First-principles data

Formula & Symmetry & Functional & Formation energy [eV/atom] \\
\hline
Bi1 Ir3 O14 Pb3 Rh1 & R$\bar{3}$m & r2SCAN meta-GGA & -1.11 \\
Ge1 Mo1 Si1 & P4/nmm & r2SCAN meta-GGA & -0.31 \\
Ce6 O15 Pt1 Zr1 & Fmmm & r2SCAN meta-GGA & -3.40 \\
In7 Pd22 V3 & Fmmm & r2SCAN meta-GGA & -0.45 \\